monoclinic HfO2, (V_O + Mg_Hf) complex, charge -1, spin 1/2, on the O site with 3 Hf at a mean 2.08 Å, about C1 symmetry, nucleus: Hf with 6 O at 2.04 to 2.23 Å, 3.39 Å from the atom with the most spin / r²SCAN on HSE06 geometries (remark: hardly checked against measurements for such a metal; the orbital term is left out, and may be large; the isotropic part lacks core polarization) / A_iso(¹⁷⁷Hf) 124 MHz / axial part (A∥ − A_iso)/2 of the ¹⁷⁷Hf hyperfine tensor 10.1 MHz